A neutral Ga vacancy (V_Ga) (site 2 of 7) in AsGa7P3Sb3 (space group P1) (42-atom supercell) was studied in DFT-r2SCAN, where its calculated energy separation between the highest filled and lowest empty states equals 0.000 eV.
Within DFT-r2SCAN, a neutral Ge vacancy (V_Ge) (site 4 of 5) in Ge5Sn (space group P21) (24-atom supercell) is found to have a calculated energy separation between the highest filled and lowest empty states of 0.000 eV.
Within vdW-DF3-opt1, SiSnTe3 (space group P-1) is found to have a calculated energy separation between the highest filled and lowest empty states of 0.000 eV.
C substituting for Ge (site 5 of 5) in Sn3Ge5Si4 (space group Cm) (1 in 15) was studied in HISS, where its calculated energy separation between the highest filled and lowest empty states equals 0.081 eV.
A substitutional Cd impurity at the In site (Cd_In) (site 5 of 7) in In7P6Sb (space group Cm) (site fraction 1/21) was studied in DFT-HSE06, where its calculated energy separation between the highest filled and lowest empty states equals 0.000 eV.
Within r2SCAN0, a substitutional vanadium impurity at the Gd site (site 2 of 2) in cubic Gd2O3 (site fraction 1/16) is found to have a calculated energy separation between the highest filled and lowest empty states of 4.892 eV, a M_tot per cell of 107 μ_B and a maximum local spin moment of 6.889 μ_B.
Within TM, AsHf4S15Ti2Zr2 (space group P1) is found to have a calculated energy separation between the highest filled and lowest empty states of 0.000 eV.
Within MS-B86bl, a substitutional Ag impurity at the Cd site (Ag_Cd) in monoclinic CdH2O2 (site fraction 1/6) is found to have a calculated energy separation between the highest filled and lowest empty states of 0.742 eV.
Within DFT-HSE06, a substitutional Al impurity at the Si site (Al_Si) (site 3 of 6) in ordered Ge0.25Si0.75 (space group P3m1) (site fraction 1/24) is found to have a calculated energy separation between the highest filled and lowest empty states of 0.000 eV.
A neutral As vacancy (site 5 of 5) in Ga3Al3PAs5 (space group Pm) (24-atom cell) was studied in DFT (LDA), where its calculated energy separation between the highest filled and lowest empty states equals 0.000 eV.
Within DFT-HSE06, a neutral Hf vacancy (V_Hf) in ordered HfSn0.5Ge0.5O4 (space group C2/m) (36-atom supercell) is found to have a calculated energy separation between the highest filled and lowest empty states of 1.948 eV, a M_tot per cell of 4 μ_B and a maximum local spin moment of 0.748 μ_B.
A substitutional Ga impurity at the Al site (Ga_Al) in AlN3Ti4 (space group P63/mmc) (25% Ga substitution) was studied in HSEsol, where its calculated energy separation between the highest filled and lowest empty states equals 0.000 eV.
A substitutional As impurity at the Sb site (As_Sb) (next to 3 Hf and 2 Mo) in HfMoSb4 (space group Cm) (site fraction 1/32) was studied in DFT-PBEsol, where its calculated energy separation between the highest filled and lowest empty states equals 0.000 eV.
Within GW (G0W0 from r2SCAN), a neutral Ga self-interstitial (Ga_i) in CsGaS3 (space group P21/c) (40-atom supercell) is found to have a calculated energy separation between the highest filled and lowest empty states of 1.859 eV.
Within DFT-HSE06, a substitutional Ag impurity at the In site (Ag_In) in GdInO3 (space group P63cm) (site fraction 1/6) is found to have a calculated energy separation between the highest filled and lowest empty states of 1.860 eV, a M_tot per cell of 42 μ_B and a maximum local spin moment of 6.843 μ_B.
Within DFT-r2SCAN, N substituting for O (site 3 of 4) in Li2CrO4 (space group R-3) (1 in 24) is found to have a calculated energy separation between the highest filled and lowest empty states of 1.129 eV.
As7Ga2In5 (space group R3m) was studied in r2SCAN+D3(BJ)-ATM, where its calculated energy separation between the highest filled and lowest empty states equals 0.036 eV.
A substitutional Sn impurity at the As site (Sn_As) (site 2 of 6) in As6GaIn6P (space group Cm) (site fraction 1/18) was studied in DFT-HSE06, where its calculated energy separation between the highest filled and lowest empty states equals 0.000 eV.
A neutral Ge vacancy (V_Ge) in GeN2Sr (space group I-42d) (32-atom supercell) was studied in DFT-HSE06, where its calculated energy separation between the highest filled and lowest empty states equals 1.459 eV, its M_tot per cell equals 4 μ_B and its maximum local spin moment equals 0.575 μ_B.
Within DFT-HSE06, a substitutional Br impurity at the O site (Br_O) (site 2 of 4) in alpha-Cu3O8V2 (space group P-1) (site fraction 1/16) is found to have a calculated energy separation between the highest filled and lowest empty states of 0.276 eV, a M_tot per cell of 5 μ_B and a maximum local spin moment of 0.754 μ_B.
Within DFT-PBEsol, ordered Mg0.25Hg0.75Se0.5Te0.5 (space group Pmm2) is found to have a calculated energy separation between the highest filled and lowest empty states of 0.000 eV.
A neutral As vacancy (V_As) (site 3 of 6) in As6GaIn6Sb (space group P1) (28-atom supercell) was studied in DFT (LDA), where its calculated energy separation between the highest filled and lowest empty states equals 0.000 eV.
A substitutional C impurity at the O site (C_O) in ilmenite CdO3Sn (space group R-3) (site fraction 1/24) was studied in DFT-PBEsol, where its calculated energy separation between the highest filled and lowest empty states equals 0.284 eV.
Within DD-r2SCANH, a neutral Zn vacancy (V_Zn) (site 4 of 6) in ordered ZnS0.125Se0.875 (space group P1) (32-atom supercell) is found to have a calculated energy separation between the highest filled and lowest empty states of 0.000 eV and a maximum local spin moment of 0.021 μ_B.